formula & system & functional & remark & result \\
\hline
atomically adsorbed iodine on Cl-covered Mo3Si(110) (Si-terminated, initial Cl coverage 8.9 per nm²) & surface cell area 1.35 nm² & rev-vdW-DF2 & the layer rearranges into a higher form than its reference, and a lower one may exist & shortest I–Si bond length between adsorbate and surface 2.52 angstrom; shortest I–Mo bond length between adsorbate and surface 2.92 angstrom \\
HI adsorbate on a tetragonal WSi2(112) slab with Si termination and a pre-existing O adlayer of 14.5 atoms nm⁻² & surface cell area 1.24 nm² & rev-vdW-DF2 & the surface itself rearranges; the layer has a lower arrangement that the search missed; may include a further rebuilding of the surface & shortest I–Si bond length between adsorbate and surface 2.99 angstrom; I–H bond length in the adsorbate 1.64 angstrom \\